formula; case; method; remark; result
Hf(OtBu)4 adsorbed on bare W(110); coverage 0.67 per nm², intact; r2SCAN+rVV10; -; "net Bader charge of the adsorbate -0.73 e; ΔΦ_ads -1.81 eV"
a-InGaZnO4 obtained at a quenching rate of 270 K ps⁻¹; "In atom (bonded to 5 O; to 6 O without the defect; 2.29 Å from the defect) at an O vacancy (charge 0; the missing O was bonded to 2 In and 1 Zn; nearest metals Zn at 1.7 Å, In at 1.8 Å, In at 2.3 Å, Ga at 3.2 Å and Ga at 3.2 Å)"; HSE06 on r2SCAN geometries; "such values missed their lab check, which had only other elements; a learned potential made the glass"; ¹¹⁵In quadrupolar coupling constant C_Q 208 MHz